Calculated properties

Q: What does hybrid DFT (HSE06) give for InFr₅Te₄ (P4̄2m, #111)?
A: The calculated direct band gap is 2.04 eV.

Q: What does DFT (r2SCAN) give for Cu₇O₃ (C2/c, #15) (remark: the magnetic order is undecided)?
A: The maximum magnetic moment on an individual atom is 0.58 μ_B, the magnetic polarization J is 0.01 T, the absolute DOS spin polarization at EF is 14 % and the energy gain of the FM state over the most stable alternative spin configuration is -44 meV per magnetic atom.

Task: estimate the hybrid DFT (HSE06) result for Os₂MgO₆ (P4₂/mnm, #136).
Answer: heat of formation -1.40 eV per atom

Task: estimate the HSE06+D3 result for CuPI5 (P21).
Answer: ρ 5.18 g/cm^3

Task: estimate the r2SCAN+U result for VInO₃ (I2₁2₁2₁, #24).
Answer: ρ 6.04 g/cm^3 and energy above the convex hull of competing phases 33 meV atom⁻¹

Task: estimate the PET-MAD, harmonic, on a structure that the potential relaxed and DFT didn't result for AgAuRu2Se5 (Pca21).
Answer: frequency of the softest zone-centre optic mode with a machine-learning interatomic potential (negative when imaginary) 12 cm⁻¹, highest Γ-point phonon frequency without LO-TO splitting (machine-learning potential) 253 cm⁻¹, lowest phonon frequency at cell-doubling wavevectors from a machine-learning potential (negative if imaginary) 4 cm⁻¹, largest imaginary phonon frequency from a machine-learning potential (given as negative, 0 if none) 0 cm⁻¹, upper limit of the phonon spectrum predicted by an ML potential 257 cm⁻¹ and MLIP-predicted mean phonon wavenumber 158 cm⁻¹

Task: estimate the DFT (r2SCAN) result for the (121) face of CoLaB₄ (Pbam, #55).
Answer: surface energy per unit area 1.72 J/m²

Task: estimate the DFT (r2SCAN) result for sodium potassium fluorosilicate (Pna2₁, #33).
Answer: magnetization M 0.00 μB per atom

Q: What does r2SCAN+U give for LiMnOF (P3m1)?
A: The magnetization M is 0.00 μB per atom.

Task: estimate the DFT (r2SCAN) result for IrMnB (Pmc2₁, #26).
Answer: ρ 12.41 g/cm^3, energy above the convex hull of competing phases 35 meV atom⁻¹, cohesive energy 5.92 eV per atom and DOS(EF) 0.30 per eV per atom

Q: What does DFT (r2SCAN) give for MgLu₂CeN₄ (Cmmm, #65)?
A: The shear modulus μ is 105 GPa and the Young's modulus E is 260 GPa.

Task: estimate the r2SCAN+rVV10 result for MoSnO₃ (Pc, #7).
Answer: magnetization M 0.00 μB per atom

Q: What does r2SCAN+U give for CoRbO₂ (P1̄, #2)?
A: The heat of formation is -1.36 eV per atom.

Task: estimate the DFT (r2SCAN) result for RhHfO₅B (Cc, #9).
Answer: ρ 7.42 g/cm^3, energy above the convex hull of competing phases 68 meV atom⁻¹ and cohesive energy 6.48 eV per atom

Q: What does r2SCAN+rVV10 give for the (10-17) surface of Li3CaCuTe3 (R3m)?
A: The surface energy per unit area is 0.41 J/m².

Task: estimate the DFT (r2SCAN) result for Cs5KAsI3 (C2/m).
Answer: heat of formation -1.23 eV per atom